{"compound": "orthorhombic GeO4Si", "space_group": "Cmmm", "system": "neutral point defect V_Si, 24-atom cell", "method": "PBE", "mean outward shift of the defect site's first shell of neighbours [Å]": 0.134, "largest shift of a host atom [Å]": 0.203}
{"compound": "CrMoCN", "space_group": "P-6m2", "method": "r2SCAN", "formation energy [eV per atom]": -0.23}
{"compound": "rhombohedral PbSSnTe", "space_group": "R3m", "system": "point defect In_Pb, 1 in 7", "method": "PBE", "lattice constant a [Å]": 4.383, "lattice constant c [Å]": 21.59, "mean distance from the doped site to its 3 nearest neighbours [Å]": 3.017, "change in volume per atom [%]": -2.437}
{"compound": "In2AlAs3", "space_group": "Cm", "method": "PBEsol", "volume [Å³ per atom]": 26.2}
{"compound": "(010)-oriented orthorhombic CoGeNiSi surface", "space_group": "Pmn21", "system": "10.5 Å film", "method": "r2SCAN", "remark": "doubtful: it includes the strain energy of another functional's geometry", "surface energy [J/m²]": 2.33}
{"compound": "Te", "system": "(0001) film, about 12 Å thick, with Se for the outermost Te", "method": "HSE03", "calculated band gap [eV]": 0.00}
{"compound": "rhombohedral lithium silver fluoride (LiAgF2)", "space_group": "R-3m", "system": "(10-10)-oriented surface, 3.4 Å film", "method": "PET-MAD-S 1.6 (machine-learned potential)", "surface energy [J/m²]": 0.88}
{"compound": "cobalt metal (Co)", "system": "thin film exposing the (111) face, about 10 Å thick", "method": "vdW-DF", "density of states at the Fermi level [states/eV per atom]": 1.392, "spin polarisation near the Fermi level [%]": -80.57, "largest spin moment on one atom [μB]": 1.669}
{"compound": "demicheleite-(I) (BiSI)", "space_group": "Pnma", "system": "(010) surface, 8.3 Å film", "method": "r2SCAN", "mean distance to the nearest neighbour [Å]": 2.682, "distance between the film's outermost nuclei [Å]": 6.853, "shortest distance between two atoms [Å]": 2.524}
{"compound": "monoclinic Ge2O8SiSn", "space_group": "P2", "method": "rigid-ion Morse (force field)", "shear modulus (Hill average) [GPa]": 103.0, "Young's modulus (Hill average) [GPa]": 264.4, "highest zone-centre vibration of the computed cell [cm⁻¹]": 933.9, "Poisson's ratio (Hill average)": 0.283, "longitudinal speed of sound in a polycrystal [km/s]": 7.588, "transverse speed of sound in a polycrystal [km/s]": 4.173}
{"compound": "trigonal NbSe2Te2W", "space_group": "P3m1", "method": "rev-vdW-DF2", "lattice constant a [Å]": 3.489, "lattice constant c [Å]": 13.43}
{"compound": "orthorhombic titanium palladium silicide (TiPdSi2)", "space_group": "Pmn21", "system": "neutral point defect V_Ti, 32-atom cell", "method": "r2SCAN", "density of states within about 0.4 eV of the Fermi level [states/eV per atom]": 0.403}